DFT results

With DFT (PBEsol), we obtain for Th$_{3}$Co in Cmcm, orthorhombic a formation energy from the elements of -0.21 eV/atom. Calculations on LiMg$_{2}$Si in Fm$\bar{3}$m, cubic with DFT (PBE) yield a volume of 18.1 Å^3/atom. With DFT (r2SCAN), we obtain for LiLaSi in P6$_{3}$/mmc, hexagonal a volume of 23.4 Å^3/atom. Calculations on LiIrGe in P4/nmm, tetragonal with DFT (PBEsol) yield a formation energy from the elements of -0.45 eV/atom. Calculations on CoBeB in Fdd2 with a learned potential, which relaxed it where DFT didn't yield a MLIP-relaxed volume of 7.49 Å^3/atom, an energy of formation from structural optimisation using only a machine-learning force field of -0.190 eV/atom and a ΔE$_{hull}$ from MLFF-only structural relaxation of 95 meV/atom. Calculations on Th$_{3}$Si$_{4}$Cl$_{2}$ in P$\bar{3}$m1, trigonal with r²SCAN+rVV10 yield a formation energy from the elements of -1.17 eV/atom. With DFT (PBE), we obtain for calcium fluorosilicate (CaSiF₆) in R-3 a ρ of 2.45 g/cm³, a ΔE vs. competing phases of -47 meV/atom and an E$_{coh}$ per atom of 5.16 eV/atom. In the lab, CaSiF6 (phase not stated) shows a density of 2.66 g/cm³ (291 K). With rev-vdW-DF2, we obtain for BiSbSi$_{2}$Se$_{6}$ in R3, rhombohedral a net magnetic moment μ of 0.00 μB per atom.